{"formula": "Hf3SnO8", "sg": "P-43m, no. 215", "xc": "DFT-PBEsol", "lowest optical-branch frequency at the BZ center (negative for an imaginary mode) [cm⁻¹]": 113.1, "relative permittivity εr (electronic contribution, averaged over directions)": 5.202, "polarization-averaged long-wavelength refractive index": 2.281, "optical anisotropy Δn (ne − no)": 0.000}
{"formula": "Y2In2GaN5", "sg": "R-3m", "case": "-2.25% biaxial strain in the (10-10) plane", "xc": "DFT-r2SCAN", "lowest optical-branch frequency at the BZ center (negative for an imaginary mode) [cm⁻¹]": 28.89}